DFT results

[MACE-MPA-0 (machine-learned potential)] MoCoBa2O6 (#225): shear modulus (Hill average) = 30.39 GPa, Young's modulus (Hill average) = 83.47 GPa, elastic constant C11 = 124.0 GPa, elastic constant C12 = 103.0 GPa, elastic constant C44 = 59.76 GPa, Poisson's ratio (Hill average) = 0.373
[GGA-PBEsol] Al2MgO4 (#63): shear modulus (Hill average) = 126.6 GPa, Young's modulus (Hill average) = 315.9 GPa, Poisson's ratio (Hill average) = 0.247, longitudinal speed of sound in a polycrystal = 9.786 km/s, transverse speed of sound in a polycrystal = 5.670 km/s; vs experiment: Al2MgO4 (Fd-3m): shear modulus 112 GPa (ceramic, 298 K, extrapolated to zero porosity), Poisson's ratio 0.28 (300 K, isotropic aggregate average, from elastic constants); Al2MgO4 (spinel, Fd-3m): Young's modulus 271 GPa (ceramic), longitudinal speed of sound 9700 m/s (average value), transverse speed of sound 5.49 km/s (298 K, zero-pressure intercept of fit to high-pressure data, sideband fluorescence)
[Stillinger-Weber (force field)] Hg4Cd3SSe6 (#8): shear modulus (Hill average) = 24.49 GPa, Young's modulus (Hill average) = 63.83 GPa, Poisson's ratio (Hill average) = 0.303, longitudinal speed of sound in a polycrystal = 3.495 km/s, transverse speed of sound in a polycrystal = 1.858 km/s, elastic Debye temperature = 204.8 K
[PET-MAD-S 1.6 (machine-learned potential)] SnRaLiNaS4 (#82): shear modulus (Hill average) = 16.69 GPa, Young's modulus (Hill average) = 43.08 GPa, elastic constant C11 = 66.93 GPa, elastic constant C12 = 20.86 GPa, elastic constant C13 = 24.77 GPa, elastic constant C33 = 41.06 GPa
[MACE-MPA-0 (machine-learned potential)] Au8Fe (#139): shear modulus (Hill average) = 22.05 GPa, Young's modulus (Hill average) = 62.67 GPa, elastic constant C11 = 157.7 GPa, elastic constant C12 = 109.9 GPa, elastic constant C13 = 125.7 GPa, elastic constant C33 = 149.6 GPa
[MACE-MPA-0 (machine-learned potential)] Pd4Pt3Fe8Mn (#99): shear modulus (Hill average) = 81.36 GPa, Young's modulus (Hill average) = 211.5 GPa, elastic constant C11 = 316.0 GPa, elastic constant C12 = 72.59 GPa, elastic constant C13 = 141.9 GPa, elastic constant C33 = 237.7 GPa
[SevenNet-0 (machine-learned potential)] InNi6Mn (#123): shear modulus (Hill average) = 36.62 GPa, Young's modulus (Hill average) = 99.67 GPa, elastic constant C11 = 150.0 GPa, elastic constant C12 = 107.8 GPa, elastic constant C13 = 103.8 GPa, elastic constant C33 = 145.2 GPa
[PET-OMat-S (machine-learned potential)] ZnCo3Mn5Nb3 (#156): shear modulus (Hill average) = 78.40 GPa, Young's modulus (Hill average) = 205.8 GPa, elastic constant C11 = 300.9 GPa, elastic constant C12 = 131.1 GPa, elastic constant C13 = 121.7 GPa, elastic constant C33 = 298.9 GPa
[PET-OMAD-S (machine-learned potential)] Pd5Al (Pmmn): shear modulus (Hill average) = 47.33 GPa, Young's modulus (Hill average) = 130.7 GPa, Poisson's ratio (Hill average) = 0.380, longitudinal speed of sound in a polycrystal = 4.762 km/s, transverse speed of sound in a polycrystal = 2.093 km/s, elastic Debye temperature = 289.7 K
[PET-OMAD-S (machine-learned potential)] Si (#221): shear modulus (Hill average) = 39.27 GPa, Young's modulus (Hill average) = 104.1 GPa, elastic constant C11 = 240.6 GPa, elastic constant C12 = 28.63 GPa, elastic constant C44 = 17.18 GPa, Poisson's ratio (Hill average) = 0.325; vs experiment: Si (Fd-3m): shear modulus 64.5 GPa; Si (cubic, Fd-3m): Poisson's ratio 0.28; Si (phase not stated): Young's modulus 160 GPa (polycrystal, microscale structure)
[EAM (force field)] Pt7Zr (#139): shear modulus (Hill average) = 27.84 GPa, Young's modulus (Hill average) = 79.68 GPa, elastic constant C11 = 220.0 GPa, elastic constant C12 = 185.5 GPa, elastic constant C13 = 177.7 GPa, elastic constant C33 = 214.3 GPa
[PET-OMat-S (machine-learned potential)] Rb2SCl4Br2 (#139): shear modulus (Hill average) = 5.76 GPa, Young's modulus (Hill average) = 14.10 GPa, elastic constant C11 = 17.54 GPa, elastic constant C12 = 4.52 GPa, elastic constant C13 = 5.05 GPa, elastic constant C33 = 12.79 GPa
[PET-MAD-S 1.6 (machine-learned potential)] Nb5Pb (Cmmm): shear modulus (Hill average) = 40.31 GPa, Young's modulus (Hill average) = 110.3 GPa, Poisson's ratio (Hill average) = 0.368, longitudinal speed of sound in a polycrystal = 4.438 km/s, transverse speed of sound in a polycrystal = 2.029 km/s, elastic Debye temperature = 255.2 K
[GGA-PBEsol] Cd2MgF6 (#162): shear modulus (Hill average) = 30.79 GPa, Young's modulus (Hill average) = 82.56 GPa, elastic constant C11 = 141.5 GPa, elastic constant C12 = 79.08 GPa, elastic constant C13 = 71.21 GPa
[rigid-ion Morse (force field)] Al2SrO4 (#11): shear modulus (Hill average) = 61.12 GPa, Young's modulus (Hill average) = 161.8 GPa, Poisson's ratio (Hill average) = 0.323, longitudinal speed of sound in a polycrystal = 7.293 km/s, transverse speed of sound in a polycrystal = 3.726 km/s, elastic Debye temperature = 557.5 K
[r²SCAN] Cd2ZnC10N4O8H14Cl4 (#2): shear modulus (Hill average) = 7.86 GPa, Young's modulus (Hill average) = 20.86 GPa, Poisson's ratio (Hill average) = 0.327, longitudinal speed of sound in a polycrystal = 3.615 km/s, transverse speed of sound in a polycrystal = 1.831 km/s
[PET-OMat-S (machine-learned potential)] SnZnAu2Sr (#5): shear modulus (Hill average) = 11.36 GPa, Young's modulus (Hill average) = 31.93 GPa, highest zone-centre vibration of the computed cell = 155.1 cm⁻¹, energy relative to the I-4m2 order = 5.990 meV/atom, Poisson's ratio (Hill average) = 0.405, longitudinal speed of sound in a polycrystal = 2.782 km/s
[rigid-ion Morse (force field)] Li2SrO2 (#141): shear modulus (Hill average) = 27.32 GPa, Young's modulus (Hill average) = 71.26 GPa, elastic constant C11 = 102.0 GPa, elastic constant C12 = 13.17 GPa, elastic constant C13 = 43.30 GPa, elastic constant C33 = 182.1 GPa
[PET-OMat-S (machine-learned potential)] ZnIrSr2 (#11): shear modulus (Hill average) = 19.78 GPa, Young's modulus (Hill average) = 49.58 GPa, Poisson's ratio (Hill average) = 0.254, longitudinal speed of sound in a polycrystal = 3.066 km/s, transverse speed of sound in a polycrystal = 1.762 km/s, elastic Debye temperature = 191.4 K
[PET-OMat-S (machine-learned potential)] CuNi2Ru3 (#99): shear modulus (Hill average) = 105.4 GPa, Young's modulus (Hill average) = 272.4 GPa, elastic constant C11 = 368.7 GPa, elastic constant C12 = 126.0 GPa, elastic constant C13 = 178.8 GPa, elastic constant C33 = 265.1 GPa
[PET-MAD-S 1.6 (machine-learned potential)] Ag3Cs2FrSb2 (#166): shear modulus (Hill average) = 6.07 GPa, Young's modulus (Hill average) = 16.25 GPa, elastic constant C11 = 26.52 GPa, elastic constant C12 = 12.15 GPa, elastic constant C13 = 10.94 GPa, elastic constant C33 = 30.95 GPa
[MACE-MPA-0 (machine-learned potential)] Ni2CuSe4 (#12): shear modulus (Hill average) = 19.88 GPa, Young's modulus (Hill average) = 54.38 GPa, Poisson's ratio (Hill average) = 0.368, longitudinal speed of sound in a polycrystal = 3.792 km/s, transverse speed of sound in a polycrystal = 1.734 km/s, elastic Debye temperature = 222.7 K
[MACE-MPA-0 (machine-learned potential)] GaB4NP4 (R3m): shear modulus (Hill average) = 50.81 GPa, Young's modulus (Hill average) = 137.4 GPa, elastic constant C11 = 213.9 GPa, elastic constant C12 = 117.6 GPa, elastic constant C13 = 124.0 GPa, elastic constant C33 = 241.4 GPa
[PET-OMat-S (machine-learned potential)] Nb3Ru4Ag (I4/mmm): shear modulus (Hill average) = 68.50 GPa, Young's modulus (Hill average) = 185.4 GPa, elastic constant C11 = 334.6 GPa, elastic constant C12 = 137.7 GPa, elastic constant C13 = 169.4 GPa, elastic constant C33 = 275.3 GPa